First-principles data

Q: What does HSE06 on r²SCAN geometries give for an In atom (neighbours O at 2.06 and 2.10 Å; H at 2.04 Å; nearest metal Zn at 3.03 Å; 2.04 Å from the defect) with the most spin in its sphere at an O vacancy holding one H (charge 0; as H on metal; the missing O was bonded to 1 In, 1 Ga and 1 Zn; nearest metals Ga at 1.7 Å, Zn at 1.9 Å, In at 2.5 Å, In at 3.7 Å and In at 3.9 Å) in amorphous In-Ga-Zn-O (In:Ga:Zn = 2:1:1) (remark: a learned potential made the glass; it may ionize in a larger cell; this form is never the stable one in HSE06)?
A: The site-projected s spin magnetisation (PAW sphere) is 0.267 electrons, the atomic p spin population (PAW sphere) is 0.085 electrons and the l = 2 spin population in the atom's PAW augmentation sphere is 0.000 electrons.

Task: estimate the LAK on r²SCAN geometries result for a Ga atom (neighbours O at 1.84, 1.89 and 2.14 Å; H at 1.80 Å; nearest metal Zn at 2.70 Å; 1.8 Å from the defect) with the most spin in its sphere at an O vacancy holding one H (charge 0; as H on metal; the missing O was bonded to 2 Ga and 1 Zn; nearest metals Ga at 1.8 Å, Zn at 2.0 Å, Ga at 2.4 Å, Ga at 2.6 Å and Zn at 3.2 Å) in a-GaZnO (Ga:Zn = 2:1) (remark: a learned potential made the glass; it may ionize in a larger cell; this form is never the stable one in HSE06).
Answer: site-projected s spin magnetisation (PAW sphere) 0.126 electrons, atomic p spin population (PAW sphere) 0.100 electrons and l = 2 spin population in the atom's PAW augmentation sphere 0.005 electrons